Within MACE-MPA-0 (machine-learned potential), CsAlSeS (Ama2) (uniaxial strain ε = -0.5% along [001]) is found to have a ΔE vs. the undeformed cell of 0.030 meV atom⁻¹ and an axial stress under uniaxial loading (tensile positive) of -0.050 GPa.
Within r2SCAN, InGa2Al3As4Sb2 (Cm) (uniaxial strain ε = -1.5% along [100]) is found to have a ΔE vs. the undeformed cell of 1.760 meV atom⁻¹ and an axial stress under uniaxial loading (tensile positive) of -1.454 GPa.
wurtzite gallium phosphide (+1.5% biaxial strain in (11-20), no Poisson relaxation) was studied in LDA, where its ΔE vs. the undeformed cell equals 6.006 meV atom⁻¹ and its mean in-plane stress σ_∥ (positive = tensile) equals 3.144 GPa.
silicon carbide (I2_12_12_1) (under biaxial strain of -0.5% in the (001) plane) was studied in r2SCAN, where its ΔE vs. the undeformed cell equals 0.574 meV atom⁻¹ and its mean in-plane stress σ_∥ (positive = tensile) equals -1.642 GPa.
Within HSE06, rock-salt SnSe (Fm-3m) (+2.4% uniaxial strain along [110], other dimensions held) is found to have a ΔE vs. the undeformed cell of 4.290 meV atom⁻¹ and an axial stress under uniaxial loading (tensile positive) of 2.077 GPa.
Within r2SCAN+rVV10, lutetium indium selenide (LuInSe2) (R3m) (under biaxial strain of +1% in the (0001) plane) is found to have a ΔE vs. the undeformed cell of 1.439 meV atom⁻¹ and a mean in-plane stress σ_∥ (positive = tensile) of 0.836 GPa.
Within r2SCAN, InBP2 (R3m) (uniaxial strain ε = -1.2% along [1-100]) is found to have a ΔE vs. the undeformed cell of 0.944 meV atom⁻¹ and an axial stress under uniaxial loading (tensile positive) of -1.348 GPa.
beta-gallium(III) oxide (C2/m) (+3% biaxial strain in (010), no Poisson relaxation) was studied in r2SCAN, where its ΔE vs. the undeformed cell equals 24.22 meV atom⁻¹ and its mean in-plane stress σ_∥ (positive = tensile) equals 11.55 GPa.
Within LDA, PbHfO3 (R3m) (-0.75% biaxial strain in the (0001) plane) is found to have a ΔE vs. the undeformed cell of 1.464 meV atom⁻¹ and a mean in-plane stress σ_∥ (positive = tensile) of -2.297 GPa.
La4Ti3O12 (R-3) (+2.25% biaxial strain in the (0001) plane) was studied in r2SCAN, where its ΔE vs. the undeformed cell equals 13.11 meV atom⁻¹ and its mean in-plane stress σ_∥ (positive = tensile) equals 7.406 GPa.
Cd2Zn2Se3Te (Pm) (shear strain of +4.5% between the [001] and [010] directions) was studied in r2SCAN, where its ΔE vs. the undeformed cell equals 3.249 meV atom⁻¹ and its shear stress component equals 0.850 GPa.
GaAl2N3 (I-4m2) (-4.5% uniaxial strain along [001]) was studied in PBEsol, where its ΔE vs. the undeformed cell equals 10.45 meV atom⁻¹ and its axial stress under uniaxial loading (tensile positive) equals -6.327 GPa.
germanium carbide (R-3m) (under biaxial strain of -1.5% in the (0001) plane) was studied in PET-OMat-S (machine-learned potential), where its ΔE vs. the undeformed cell equals 7.726 meV atom⁻¹ and its mean in-plane stress σ_∥ (positive = tensile) equals -6.790 GPa.
Within r2SCAN, beryllium lithium vanadium oxide (BeLiVO4) (I-4) (under biaxial strain of +2.25% in the (100) plane) is found to have a ΔE vs. the undeformed cell of 4.385 meV atom⁻¹ and a mean in-plane stress σ_∥ (positive = tensile) of 2.793 GPa.
Cd4SSe2Te (R3m) (under biaxial strain of +2% in the (10-10) plane) was studied in PBEsol, where its ΔE vs. the undeformed cell equals 4.819 meV atom⁻¹ and its mean in-plane stress σ_∥ (positive = tensile) equals 1.344 GPa.
Within r2SCAN, Pb4SSe2Te (P4/mmm) (+1% biaxial strain in the (001) plane) is found to have a ΔE vs. the undeformed cell of 2.448 meV atom⁻¹ and a mean in-plane stress σ_∥ (positive = tensile) of 1.260 GPa.